Simulation summary

rev-vdW-DF2 run on reaction Ru(tmm)(CO)3* → Ru(CO)3* + tmm* on Al-terminated RuAl(100) precovered with 6.2 CH3 per nm², 1.61 nm² cell, tmm: trimethylenemethane (remark: a lower path may have been missed; DFT didn't follow the whole path; the saddle is mainly another motion than the bond's breaking) finished: transition-state Ru–C bond length for the bond being broken = 3.75 angstrom, imaginary frequency of the transition state (magnitude, rigid slab) = 63 cm^-1, net Bader charge of the adsorbate at the transition state = -2.70 e, zero-point vibrational energy correction to the forward reaction barrier = -0.10 eV
rev-vdW-DF2 run on reaction Ru(EtCp)2* → Ru(EtCp)* + (EtCp)* on Ru(10-15) precovered with 11.8 H per nm², supercell area of 1.69 nm² finished: transition-state Ru–C bond length for the bond being broken = 3.18 angstrom, imaginary frequency of the transition state (magnitude, rigid slab) = 26 cm^-1, net Bader charge of the adsorbate at the transition state = -0.29 e, zero-point vibrational energy correction to the forward reaction barrier = -0.02 eV